Simulation summary

r²SCAN+rVV10 predicts that TlAsO3 in R-3 has an exfoliation energy of 15.2 meV/Å², an exfoliation energy of 31 meV/atom and a layer ionisation energy of 5.95 eV.
r²SCAN+rVV10 gives Br<sub>6</sub>ITa<sub>3</sub>Te in P3m1, trigonal an exfoliation energy of 15.2 meV/Å², an exfoliation energy of 63 meV/atom, a layer step in vacuum level of 0.72 eV, a layer thickness between outermost nuclei of 3.84 Å and a layer strain when freed of 0.0 %.
r²SCAN+rVV10 predicts that PbO in P4/nmm has an exfoliation energy of 22.2 meV/Å², an exfoliation energy of 88 meV/atom, a layer ionisation energy of 4.97 eV and a layer electron affinity of 1.73 eV.
r²SCAN+rVV10 gives Br<sub>5</sub>Li<sub>2</sub>Pt in Cmcm, orthorhombic an exfoliation energy of 12.0 meV/Å², an exfoliation energy of 49 meV/atom, an exfoliation energy without relaxing the layer of 14.5 meV/Å², a layer states at Fermi level of 0.06 per eV per atom and a layer work function of 5.76 eV.